## gas-phase dissociative ionization e⁻ + Au(CNMe) → Au⁺ + CNMe + 2 e⁻, CNMe: methyl isocyanide
ωB97M-V//ωB97X-D3(BJ) results
remark: not checked against measurements; unsure, as CCSD(T) disagrees
E$_{th}$ (thermochemical, 0 K): 9.75 eV

## amorphous Si3N4 with 4.3 NH2 and 4.3 NH per nm², reaction [C5H7O2]* + Hf(NO3)4 → NO3* + [C5H7O2]Hf(NO3)3 at a full inhibitor layer of acetylacetone (enol) (bound by Hacac + NH2* → C5H7O2* + NH3; 3.4 per nm²), less one molecule per cell,, 1.16 nm² cell
ωB97M-V//r2SCAN+rVV10 results
remark: not checked against measurements; its edge-sharing tetrahedra may be unusually reactive; one patch of a glass that a learned potential made; the slab has a lower form
reaction energy from the separated reactants to the adsorbed products: -1.50 eV

## otherwise H-covered Si(001)-2×1, strained by −1.5% in its plane, reaction Cl* + H* → HCl(g) (recombinative desorption; both atoms leave one Si atom) with both atoms from the first of two neighbouring top atoms that aren't dimerised (SiH-Cl and SiH-H), 2.29 nm² cell
r2SCAN+rVV10 results
remark: this method missed its lab check on barriers
reaction barrier: 2.64 eV
E$_b$,rev referenced to the adsorbed products: 0.51 eV

## amorphous Ta$_2$O$_5$ surface with an OH density of 4.7 nm⁻², inhibitor layer of bis(dimethylamino)dimethylsilane (bound by SiMe2(NMe2)2 + H* → SiC4H12N* + C2H7N), 1.27 nm² of surface per supercell
r2SCAN+rVV10 results
remark: this method missed its lab check on layers' densities and losses; one patch of a glass that a learned potential made; the slab has a lower form
areal density at saturation (limit: no sites left, or further molecules bound more than 1.0 eV less strongly than the first): 3.1 molecules per nm²

## surface decomposition of C$_2$H$_6$* to C$_2$H$_5$* + H* on the Al termination of RuAl(100)
harmonic transition-state theory on optB88-vdW//rev-vdW-DF2 results
remark: the same calculation in rev-vdW-DF2 missed its lab check on barriers
log10 k$_{fwd}$ (s⁻¹) at 200 °C: -3.3
log10 k$_{fwd}$ (s⁻¹) at 300 °C: -0.8
log10 k$_{fwd}$ (s⁻¹) at 400 °C: 0.9
log10 of the reverse reaction rate per site in s⁻¹ at unit coverages and 300 °C: -0.5
log10 of the reactive uptake coefficient per gas-surface collision at T = 300 °C: -12.5

## corundum (Al$_2$O$_3$), point defect H$_{O}$, q = -1, H relaxed into a vacancy–H_i-like complex, phonon–electron scattering omitted, n$_{def}$ = 1 × 10^20 cm^-3, directional avg.
HSE06 (partly with r2SCAN force constants) + T-matrix and Boltzmann transport results
remark: the same calculation in r2SCAN missed its lab check on dopants that give free carriers; the defect's scattering is probably a little low
lattice thermal conductivity at 300 K with defect scattering from force-constant changes only: 27.6 W m⁻¹ K⁻¹

## Hf(NMe2)4 adsorbed on bare hexagonal La2O3(0001), molecularly adsorbed at 0.83 per nm²
r2SCAN+rVV10 results
minimum N-La distance between adsorbate N and surface La: 2.75 angstrom
minimum Hf-O distance between adsorbate Hf and surface O: 2.11 angstrom
maximum change in Hf–N bond length upon adsorption: 0.102 angstrom
maximum change in C–N bond length upon adsorption: 0.019 angstrom
maximum change in C–H bond length upon adsorption: 0.011 angstrom

## GaN, point defect Ni$_{Ga}$, charge 0, spin 3/2, about C3v symmetry, nucleus: Ga with 4 N at 1.95 Å, 5.18 Å from the atom with the most spin
DFT-HSE06 results
remark: the isotropic part lacks core polarization
smallest-magnitude principal value of the ⁶⁹Ga hyperfine tensor: -1.55 MHz
middle principal value of A(⁶⁹Ga) by magnitude: -1.66 MHz
principal value of A(⁶⁹Ga) with the greatest magnitude: -1.66 MHz

## self-trapped holes (a peroxide at charge +2) in amorphous In-Ga-Zn oxide (In:Ga:Zn = 2:3:1), on atoms within a few Å of an O site at the top of the valence band, originally bonded to Ga at 1.86 Å, Zn at 1.88 Å, In at 2.06 Å, Fermi level at the conduction band minimum, against the perfect film
DD-PBE0 results
remark: a learned potential made the glass; not checked against measurements, and a related check on crystals missed; one site in one model; includes a lasting rearrangement of the glass
energy required to form the defect in charge state +2: 4.71 eV

## Y-doped t-ZrO$_2$ (P42/nmc) with 6.25% cation substitution, 1.56% charge-compensating and 1.56% uncompensated O vacancies per O site, no applied stress, one SQS realization with cell contents Zr$_{30}$Y$_2$O$_{62}$
DFT-r2SCAN results
remark: the same calculation in r2SCAN+rVV10 missed its lab check
energy referenced to the polar Pca21 structure: -3.5 meV per formula unit

## Co + Os system (two neutral atoms in free space), zero of energy at infinitely separated atoms, lowest electronic state obtained
scalar-relativistic ωB97M-V results
remark: not checked against measurements
E$_{int}$ at R = 0.8 Å: 401.8 eV
E$_{int}$ at R = 0.9 Å: 231.9 eV

## PdSi in Pnma, #62, V_Pd-V_Si divacancy
DFT-r2SCAN results
remark: not checked against measurements; a lower path may exist
activation volume for migration along the a axis: -3.7 Å3
Vineyard attempt frequency along a: 150 THz
modulus of the transition state's imaginary vibrational frequency for the jump along the a axis: 2.2 THz

## gaseous ZnEt(NEt2), name: (diethylamido)(ethyl)zinc
ωB97M-V without VV10//ωB97X-D3(BJ) results
remark: not checked against measurements
mean static electronic polarisability: 16.7 Å3

## a-InGaZnO$_4$ model prepared by cooling at 3 K/ps, O atom (of those within 4 Å) whose 1s level changes most at an O vacancy (charge +2)
HSE06 on r2SCAN geometries results
remark: such values missed their lab check; a learned potential made the glass; some sites aren't minima in HSE06; some sites include a lasting rearrangement of the glass
absolute value of C_Q(¹⁷O), averaged over 28 sites: 4.03 MHz
minimum magnitude of the ¹⁷O quadrupolar coupling constant C_Q over 28 sites: 1.60 MHz
largest absolute ¹⁷O quadrupole coupling constant C_Q among 28 sites: 7.18 MHz
1σ width of the distribution of oxygen-17 quadrupolar coupling (C_Q) magnitudes over 28 sites: 1.53 MHz
absolute value of C_Q(¹⁷O), averaged over the 3 sites with 2 In + 2 Ga coordination: 2.32 MHz
size of the quadrupole coupling C_Q of ¹⁷O (mean over the 3 sites where it's bonded to 2 In, 1 Ga and 1 Zn): 2.56 MHz

## brookite TiO$_2$ with 2 substitutional Dy_Ti and 1 V_O in 16 formula units, lowest-energy configuration found, zero stress
DFT-PBEsol results
remark: the same calculation in r2SCAN+rVV10 missed its lab check; the rutile cell is partly reconstructed; the rutile cell can't hold a distortion that may lower it; the brookite cell is partly reconstructed; these methods wrongly put other TiO2 phases below rutile; the brookite cell's phonons weren't tested
energy with the rutile phase taken as zero: -54.6 meV per formula unit

## OH-terminated amorphous SiO$_2$ (4.1 OH nm⁻²), Hf atom (in C6H16HfN2; bonded to 2 N, and to 2 O of the surface) of the adsorbed product of the step O-H* + O-Hf(NEtMe)3* → (O)2Hf(NEtMe)2* + HNEtMe (earlier: Hf(NEtMe)4 binds at O-H and loses NEtMe as HNEtMe), at a coverage of 0.69/nm²
PBEsol ΔSCF on r2SCAN+rVV10 geometries results
remark: its lab check passed, but had no case like this; one small patch, and a learned potential made the glass; the surface is metastable, as it has a lower form; its calibration, in a metal, may not carry over; the product may have lower forms; less sure for a transition metal in a compound
Hf 4f7/2 core-level binding energy (CLBE, from the surface's pre-adsorption vacuum level, aligned to one measured peak): 21.21 eV

## interstitial hydrogen in amorphous indium gallium zinc oxide (In:Ga:Zn = 4:1:1), charge -1, hydroxyl O bonded to In at 2.13, 2.37 and 2.45 Å, next O at 1.79 Å from H
DFT-r2SCAN results
remark: a learned potential made the glass; this method's wavenumbers just missed their lab check
O-H stretching vibration wavenumber without anharmonic correction: 3418 cm⁻¹
O–H distance: 0.980 angstrom
Q$_B$(H): 0.57 e

## amorphous MoO3 with 4.1 OH per nm² (a model of molybdenum's native oxide), reaction O-H* + MoCl5 → O-MoCl4* + HCl at a full inhibitor layer of aniline (bound by aniline + OH* → C6H6N* + H2O; 2.7 per nm²), less one molecule per cell,, 1.46 nm² cell, gas at 10 Pa
transition-state theory on rev-vdW-DF2//r2SCAN+rVV10 results
remark: not checked against measurements; from a constrained structure, not a true saddle; one patch of a glass that a learned potential made; the constraint may raise the top; with estimated vibrations
Arrhenius activation energy of the reaction from the adsorbed state at 400 °C: 1.10 eV
log10[k(400 °C)/s⁻¹] for the adsorbed precursor state reacting: 4.9
log k$_b$ (base 10, backward reaction, s⁻¹) at 400 °C: 10.7
log10 γ (γ = reaction probability per collision) at 400 °C: -1.1

## gas-phase reaction Fe(iPr-fmd)3 → Fe(iPr-fmd)2 + iPr-fmd, iPr-fmd: N,N'-diisopropylformamidinato
ωB97M-V//PBE0-D3(BJ) results
remark: not checked against measurements; a ground state's spin is unsure
bond strength as the dissociation enthalpy at T = 298 K: 183.3 kJ mol⁻¹
Δ$_r$G (298 K, 1 bar): 110 kJ mol⁻¹
Δ$_r$G (500 K, 1 bar): 60 kJ mol⁻¹
Δ$_r$G (700 K, 1 bar): 11 kJ mol⁻¹

## interstitial H in amorphous In2O3, 180-atom sample no. 3
HSE06 + transition-state theory with r2SCAN prefactors results
remark: a learned potential made the glass; the activation energy is too high, to judge by measurements
diffusion activation energy of the defect (charge state +1, 100–400 °C): 1.26 eV
log10 D$_0$ (cm²/s), q = +1, 100–400 °C: -1.6

## reaction Rh(acac)(cod)(g) + 23/4 HCHO(g) → Rh(s) + 27/4 CH2CO(g) + CO(g) + 17/4 CH4(g), acac: acetylacetonate, cod: 1,5-cyclooctadiene
ωB97M-V with measured sublimation enthalpies results
remark: this method missed its lab check
ΔH$_{rxn}$(298 K): 0.73 eV

## 4-layer WSe$_2$ slab in the AbA-BcB-CaC-AcA configuration, stacking written from the bottom layer up, anion sites capitalized
HSE06 on r2SCAN+rVV10 geometries results
remark: not checked against measurements
ΔV (electrostatic potential averaged over atomic sites, layer 2 − layer 1, counted from the bottom): -37.3 mV
ΔV (electrostatic potential averaged over atomic sites, layer 3 − layer 2, counted from the bottom): -45.3 mV
ΔV (electrostatic potential averaged over atomic sites, layer 4 − layer 3, counted from the bottom): -8.1 mV

## the gas-phase dissociative electron attachment e⁻ + CoH2F → CoH2⁻ + F
ωB97M-V//ωB97X-D3(BJ) results
remark: not checked against measurements; unsure, as CCSD(T) disagrees; a ground state's spin is unsure; a species has a lower, rearranged form
E$_{th}$ (thermochemical, 0 K): 1.80 eV

## monoclinic (P21/c) Hf$_{0.5}$Zr$_{0.5}$O$_2$ with Y on 6.25% and Gd on 6.25% of cation sites and compensating vacancies on 3.12% of O sites, no applied stress, one SQS realization with cell contents Hf$_{14}$Zr$_{14}$Y$_2$Gd$_2$O$_{62}$
DFT-r2SCAN results
remark: not checked against measurements
smallest of the three pseudocubic lattice parameters: 5.181 angstrom
middle pseudocubic lattice parameter: 5.229 angstrom
maximum pseudocubic lattice parameter: 5.339 angstrom

## clean ruthenium (0001) surface, reaction NiCp2 → C10H9Ni* + H* (by C-H scission; NiCp2 = bis(cyclopentadienyl)nickel), 1.01 nm² of surface per supercell
r2SCAN+rVV10 results
remark: this method missed its lab check on barriers; crowded by its periodic images; the adsorbed molecule has a nearly broken bond
energy barrier with respect to the adsorbed state: 0.23 eV

## NiSi in Pnma, Ni-Si divacancy
PBEsol + transition-state theory with r2SCAN vibrations results
remark: the same calculation in r2SCAN missed its lab check on diffusion in compounds
log10(D$_{defect}$,a / cm² s⁻¹) at 300 °C: -10.9

## unsupported (101) nanosheet comprising 6 cationic layers of orthorhombic Pca21-HfO$_2$, without surface passivation, polar axis along [001]
r2SCAN+rVV10 results
remark: not checked against measurements; it may have no barrier to the lower form; only metastable
effective coordination number CN_eff for cation plane 1, starting from the surface with positive polarization charge: 4.6
effective coordination number CN_eff for cation plane 2, starting from the surface with positive polarization charge: 6.6
effective coordination number CN_eff for cation plane 3, starting from the surface with positive polarization charge: 6.6
effective coordination number CN_eff for cation plane 4, starting from the surface with positive polarization charge: 6.8
effective coordination number CN_eff for cation plane 5, starting from the surface with positive polarization charge: 6.2
effective coordination number CN_eff for cation plane 6, starting from the surface with positive polarization charge: 4.9

## gas-phase dissociation SeMe(NHMe) → Se(NHMe) + CH3
B2GP-PLYP-D3(BJ)//ωB97X-D3(BJ) results
remark: not checked against measurements
energy required to break the bond at T = 0 K: 2.18 eV

## C$_6$F$_{14}$ → CF$_3$CF$_2$CFCF$_2$CF$_2$CF$_3$ + F (gas phase), parent molecule: perfluorohexane
ωB97M-V//ωB97X-D3(BJ) results
remark: not checked against measurements
energy required to break the bond at T = 0 K: 4.83 eV

## Sc,Nb co-doped antipolar orthorhombic Pbca HfO$_2$ with 12.5% Sc and 12.5% Nb on the cation sites, no applied stress, one SQS realization with cell contents Hf$_{24}$Sc$_4$Nb$_4$O$_{64}$
r2SCAN+rVV10 results
effective number of nearest neighbors of Sc: 6.7
mean interatomic distance from Sc to its bonded neighbors: 2.157 angstrom
effective number of nearest neighbors of Hf: 6.8
mean interatomic distance from Hf to its bonded neighbors: 2.130 angstrom
effective number of nearest neighbors of Nb: 6.6
mean interatomic distance from Nb to its bonded neighbors: 2.047 angstrom

## gas-phase dissociative ionization e⁻ + Si(NMe2)(OEt) → Si(NMe2)⁺ + OEt + 2 e⁻
r2SCAN-D4//ωB97X-D3(BJ) results
remark: not checked against measurements; a structure keeps a stray imaginary mode
E$_{th}$ (thermochemical, 0 K): 10.86 eV

## gas-phase reaction Cu(EtCp)2 → Cu(EtCp) + EtCp
ωB97M-V//PBE0-D3(BJ) results
remark: not checked against measurements; the functionals disagree widely
bond strength as the dissociation enthalpy at T = 298 K: 191.3 kJ mol⁻¹
Δ$_r$G (298 K, 1 bar): 133 kJ mol⁻¹
Δ$_r$G (500 K, 1 bar): 91 kJ mol⁻¹
Δ$_r$G (700 K, 1 bar): 49 kJ mol⁻¹